compound, space group, case, theory, remark, result
a free-standing (100) film of 8 cation layers cut from tetragonal (P42/nmc) ZrO2, -, "indexed on a 3.6 × 3.6 × 5.2 Å cell, with 4 H2O taken up on each face per 37 Å² cell", PBEsol on r2SCAN+rVV10 geometries, the same calculation in r2SCAN+rVV10 missed its lab check, "surface energy σ (mean of both faces, relative to the crystal and free H2O at 0 K) -0.6 J/m2"
hydroxyl-terminated monoclinic HfO₂(1̄11) with 2.3 terminal and 2.3 bridged OH per nm², -, "band of the Zn-C stretch of CH2 bonded to C and Zn (one mode per cell) at the reacting site after the step O-H* + ZnEt2 → O-ZnEt* + C2H6, cell area 1.3 nm²", rev-vdW-DF2, the product may have lower forms, mean length of the bonds involved in the stretch 1.949 Å
Au₃Zr, No. 59, "DFT-r2SCAN optimised structure, a0 < c0 < b0", PBEsol + Boltzmann transport with a constant relaxation time, the same calculation in r2SCAN missed its lab check on Hall coefficients for a constant mean free path; the mean Hall coefficient's sign depends on the scattering that is assumed; so anisotropic that a polycrystal's value can lie far from the mean, "ordinary Hall coefficient for B ∥ a and ωcτ ≪ 1 at 295 K (RH < 0 for electrons) -3.34 ×10⁻¹⁰ m³/C; normal Hall coefficient at 295 K (low field along b, negative for n-type conduction) -1.25 ×10⁻¹⁰ m³/C; 295 K low-field ordinary Hall coefficient (B along c, electrons negative, holes positive) -1.54 ×10⁻¹⁰ m³/C; orientationally averaged weak-field ordinary Hall coefficient at 295 K -2.04 ×10⁻¹⁰ m³/C"
B2 InY, -, crystal structure from r2SCAN, PBEsol + Boltzmann transport with a constant mean free path, the same calculation in r2SCAN missed its lab check, weak-field ordinary Hall coefficient at 295 K -6.01 ×10⁻¹⁰ m³/C
Mg-doped polar orthorhombic ZrO₂ (Pca2₁) with Mg on 3.12% of cation sites and charge-compensating vacancies on 1.56% of O sites, -, "(111) film, biaxial strain ε = -2%, one quasi-random cation arrangement in a Zr₃₁MgO₆₃ cell", DFT-PBEsol, not checked against measurements, lattice constant a 5.204 Å; cell parameter b 5.022 Å; c-axis lattice parameter 5.050 Å
a-Si₃N₄ with 4.3 NH₂/nm² and 4.3 NH/nm², -, "reaction [CH3O3S]* + Hf(NMe2)4 → NMe2* + [CH3O3S]Hf(NMe2)3 (Hf(NMe2)4 = tetrakis(dimethylamido)hafnium) at a full inhibitor layer of methanesulfonic acid (bound by MeSO3H + NH2* → CH3SO3* + NH3; 3.4 per nm²), less one molecule per cell,, supercell area 1.16 nm², p_gas = 10 Pa", transition-state theory on ωB97M-V//r2SCAN+rVV10, not checked against measurements; an unconfirmed saddle; its edge-sharing tetrahedra may be unusually reactive; one patch of a glass that a learned potential made; the separated products may be too high; the slab has a lower form; with estimated vibrations, "log₁₀ of the net reaction rate per surface site (s⁻¹) at 150 °C, side reactions ignored -14.1; log₁₀ of the net reaction rate per surface site (s⁻¹) at 250 °C, side reactions ignored -12.9; log₁₀ of the net reaction rate per surface site (s⁻¹) at 350 °C, side reactions ignored -12.1"
Cu, No. 225, "Ag diffusion via vacancies, substitutional on the Cu site, paired with V_Cu", DFT-r2SCAN, not checked against measurements, Em (3D) 0.80 eV; energy of the highest solute–vacancy exchange transition state above the lowest-energy solute–vacancy pair 0.64 eV; impurity–vacancy binding energy (positive if attractive) 0.16 eV
"Si(111), with one H on each top Si atom", -, "etch step (*Si)SiF3 + HCl(g) → *SiH + SiClF3(g) (HCl breaking the last Si-Si back bond), 1.15 nm² cell", transition-state theory on r2SCAN+rVV10, this method missed its lab check on barriers, log10(r/s⁻¹) for barrier crossing per vacant site from the gas at 1 Torr and 25 °C -20.8; log10(r/s⁻¹) for barrier crossing per vacant site from the gas at 1 Torr and 250 °C -10.9; log10(r/s⁻¹) for barrier crossing per vacant site from the gas at 1 Torr and 600 °C -5.5; decadic logarithm of the barrier-crossing rate constant in s⁻¹ from the adsorbed state at 25 °C -14.4; decadic logarithm of the barrier-crossing rate constant in s⁻¹ from the adsorbed state at 250 °C -3.5
SiN* → N* + Si* on Ni-terminated δ-Ni₂Si(100) (b < a < c setting), -, -, optB88-vdW//rev-vdW-DF2, the same calculation in rev-vdW-DF2 missed its lab check, activation barrier relative to the adsorbed reactant 1.03 eV
SiI₃CH₂CHCH₂ adspecies on the Si termination of NiSi₂(111), -, -, detailed balance with unit sticking on r2SCAN+rVV10//rev-vdW-DF2, the same calculation in rev-vdW-DF2 missed its lab check on binding energies, log₁₀ of the desorption rate coefficient in s⁻¹ at 200 °C 5.2; log₁₀ of the desorption rate coefficient in s⁻¹ at 300 °C 7.8; log₁₀ of the desorption rate coefficient in s⁻¹ at 400 °C 9.5
amorphous InGaZnO4 (cooled at 270 K/ps), -, O atom (of those within 4 Å) whose 1s level changes most at an O vacancy (charge +2), DFT-r2SCAN, such values missed their lab check; a learned potential made the glass; some sites aren't minima in HSE06; some sites include a lasting rearrangement of the glass, "average absolute ¹⁷O quadrupole coupling constant C_Q for 32 sites 4.08 MHz; unsigned ¹⁷O QCC (C_Q), min. over 32 sites 0.88 MHz; max abs(C_Q) of ¹⁷O over 32 sites 7.14 MHz; ¹⁷O C_Q magnitude std. dev. (1σ, 32 sites) 1.77 MHz; mean abs(C_Q) of ¹⁷O bonded to 2 In and 1 Ga (4 sites) 5.98 MHz; mean abs(C_Q) of ¹⁷O bonded to 2 In and 2 Zn (3 sites) 2.31 MHz"
gas-phase dissociation TeEtF → TeF + C2H5, -, -, ωB97M-V//ωB97X-D3(BJ), not checked against measurements, bond dissociation energy at 0 K 2.21 eV
OH-terminated amorphous SiO₂ (4.1 OH nm⁻²), -, "band of the symmetric C-H stretch of CH2 bonded to C and Si (one mode per cell) at the reacting site after the step O-H* + Si(nPr)(OMe)3 → O-Si(nPr)(OMe)2* + MeOH, cell area 1.5 nm²", r2SCAN+rVV10, "such values missed their lab check in r2SCAN+rVV10; one small patch, and a learned potential made the glass; the product may have lower forms", "harmonic normal-mode frequency 2991 cm-1; anharmonic frequency (Morse estimate) 2861 cm-1; harmonic freq. (deuterated, H → D) 2176 cm-1"
F on Se's site in free-standing monolayer 1T-HfSe2, -, -, dielectric-dependent range-separated hybrid r2SCAN, "a shallow level, mostly set by the cell's size; depends on the cell's size; such values missed their lab check", donor level (+/0) above Ev 1.52 eV; donor level (+/0) below Ec 0.54 eV; (+1/0) charge transition level relative to the vacuum level -4.98 eV
gas-phase reaction Hf(iBu)(OMe)3 → Hf(OMe)3 + iBu, -, -, ωB97M(2)//PBE0-D3(BJ), not checked against measurements, bond-breaking enthalpy at 298 K 309.0 kJ/mol
bixbyite In₂O₃, -, "S_O center, total magnetization (μB): 0 for q = +4, 1 for q = +3, metastable minimum for q = +4", DD-r2SCAN, the same atoms are lower as another defect; one charge is never the lowest (negative U), ΔQ (+4/+3) 7.59 amu^½ Å; ΔR_max between charge states +4 and +3 0.86 Å
surface decomposition of SiH₃N(CH₃)₂* to SiH₂N(CH₃)₂* + H* on the Si termination of tetragonal-phase MoSi₂(112), -, -, optB88-vdW//rev-vdW-DF2, the same calculation in rev-vdW-DF2 missed its lab check; the saddle has no imaginary mode on a rigid slab, "activation barrier relative to the adsorbed reactant 0.47 eV; apparent activation barrier, referenced to the gas-phase reactant -0.84 eV"
gaseous ZrI2, -, name: zirconium diiodide, ωB97M-V//ωB97X-D3(BJ), not checked against measurements; a ground state's spin is unsure, EA (adiabatic) 1.75 eV
metal-ferroelectric-metal stack of (001)-oriented Pca2_1 Hf₀.₅Zr₀.₅O₂ and Si-terminated CoSi₂(001) at zero bias, -, "16 cation layers thick, ordered alloy, fluorite-type CoSi₂ strained to match the film, abrupt interfaces, single domain, polarization referenced to cubic fluorite", PBEsol with a finer k-mesh on r2SCAN+rVV10 geometries, the same calculation in HSE06 missed its lab check; the electrode is strained by up to 5.1%, electron Schottky barrier height with polarization pointing away from the interface 1.28 eV; electron Schottky barrier height with polarization pointing toward the interface 1.27 eV; p-type SBH (polarization away from the interface) 2.74 eV; hole barrier height for polarization directed toward the interface 2.75 eV
MoNCl₄* dissociation to MoCl₄* and N* on β-Mo₂N(001) (Mo/N termination), -, -, optB88-vdW//rev-vdW-DF2, the same calculation in rev-vdW-DF2 missed its lab check; the program warned about an electronic state; a much lower path may exist, activation barrier relative to the adsorbed reactant 1.42 eV
gaseous N2, -, name: nitrogen, binary-encounter-Bethe (BEB) theory on Hartree-Fock orbitals with an ωB97M-V threshold, its ionization threshold is unsure, maximum total electron-impact ionization cross section 2.66 Å²
amorphous indium gallium oxide with an atomic In:Ga ratio of 3:1, -, "O atom (bonded to 4 In; 3.20 Å from the defect) at an O vacancy holding one H (charge +1; as H on metal; the missing O was bonded to 3 In and 1 Ga; nearest metals In at 2.1 Å, In at 2.4 Å, In at 2.5 Å, Ga at 3.2 Å and Ga at 3.4 Å)", DFT-r2SCAN, such values missed their lab check; a learned potential made the glass; includes a lasting rearrangement of the glass, oxygen-17 quadrupolar coupling C_Q -2.53 MHz; quadrupole asymmetry parameter η 0.45
sodium–chromium neutral-atom pair in isolation, -, "spin-polarized (unrestricted), lowest state found", scalar-relativistic r2SCAN, -, ⟨S²⟩ at 0.15 Å 3.75; ⟨S²⟩ at 0.2 Å 3.75; ⟨S²⟩ at 0.25 Å 3.75; ⟨S²⟩ at 0.3 Å 3.75; ⟨S²⟩ at 0.35 Å 3.76; ⟨S²⟩ at 0.4 Å 0.76
In₅RhLa, No. 123, crystal structure from r2SCAN, LAK, -, average carrier speed at the Fermi level 8.80 ×10⁵ m/s
O vacancy with added H near the amorphous HfO₂/amorphous SiO₂ interface, -, "d_int = 1.2 Å (in a-HfO₂, from interface #1)", DFT-HSE06, one site in one model; includes a wider rearrangement of the stack; its rebonding leaves an atom further out short of a bond; its depth differs with its charge; not checked against measurements, "Eb(H) at EF = EC of a-HfO₂ (vs. free H atom, Eb > 0 means bound) 3.78 eV"
CH₃C(CH₂)OH(ads) on Rh(211), -, -, detailed balance with unit sticking on rev-vdW-DF2, this method missed its lab check on binding energies, log₁₀ of the desorption rate coefficient in s⁻¹ at 200 °C -1.0; log₁₀ of the desorption rate coefficient in s⁻¹ at 300 °C 2.2; log₁₀ of the desorption rate coefficient in s⁻¹ at 400 °C 4.4
HfO₂/SiO₂/Si(001), -, Si atom (bonded to 1 O at 1.64 Å and 3 Si at 2.43 to 2.56 Å; 1.5 Å from the defect's centre; 0.1 Å into the Si from the Si/SiO2 interface at the channel's lower face) at an O vacancy (charge 0; 1.3 Å into the amorphous SiO2 from the Si/SiO2 interface at the channel's lower face) in a stack, PBEsol ΔSCF on HSE06 geometries, atoms' shifts narrowly missed their lab check; one small model of the interface; the frozen core made Si's shifts 12% too large in test molecules, Si 2p binding energy shift with respect to the average in the interior of defect-free silicon 1.27 eV; Si 2p initial-state shift with respect to the average binding energy in the interior of the silicon without the defect 1.04 eV; final-state component of the Si 2p CLS (vs. defect-free Si interior average) 0.23 eV
amorphous In-Ga-Zn-O (In:Ga:Zn = 5:1:3), -, "O atom (bonded to 2 In and 1 Zn; to 3 In and 1 Zn without the defect; 3.30 Å from the defect) at an O vacancy (charge +2; the missing O was bonded to 3 In and 1 Zn; nearest metals Zn at 2.1 Å, In at 2.5 Å, In at 2.8 Å, In at 2.9 Å and Zn at 3.2 Å)", HSE06 on r2SCAN geometries, such values missed their lab check; a learned potential made the glass; includes a lasting rearrangement of the glass, oxygen-17 quadrupolar coupling C_Q 5.06 MHz
amorphous In-Ga-Zn-O (In:Ga:Zn = 1:2:1), -, "O atom (bonded to 2 In and 2 Ga; 3.45 Å from the defect) at an O vacancy holding one H (charge -1; as H on metal; the missing O was bonded to 1 In, 2 Ga and 1 Zn; nearest metals Ga at 1.8 Å, In at 2.0 Å, In at 2.2 Å, Zn at 2.5 Å and In at 3.2 Å)", HSE06 on r2SCAN geometries, "such values missed their lab check; a learned potential made the glass; the structure isn't a minimum in HSE06; metals trap two of the electrons, and in HSE06 such forms are almost never as stable as charge +1", oxygen-17 quadrupolar coupling C_Q 3.72 MHz
O₂/Ru(0001) with 1.9 acac nm⁻² preadsorbed, -, "1.59 nm² cell, acac: acetylacetonate", rev-vdW-DF2, an adsorbed state may be short-lived, "shortest O-Ru distance (adsorbate O, surface Ru) 1.99 Å; O–O bond length in the adsorbate 1.50 Å"
SiCl₂F₂_ads → SiCl₂F_ads + F_ads on silicon-terminated Mo₃Si(110), -, -, harmonic transition-state theory on RPBE//rev-vdW-DF2, "DFT didn't follow the whole path; the reactant is unbound in this method, so this means little", log10 of the forward rate constant in s⁻¹ at 200 °C 5.2; log10 of the forward rate constant in s⁻¹ at 300 °C 6.3; log10 of the forward rate constant in s⁻¹ at 400 °C 7.2
zinc-blende AlSb, -, "P_Sb center, 1e20 neutral defects per cm³ at 300 K, in the relaxation time approximation", r2SCAN + T-matrix and Boltzmann transport, this method missed its lab check, frequency below which phonons contribute 50% of κL 1.2 THz; phonon mean free path at 50% cumulative thermal conductivity 490 nm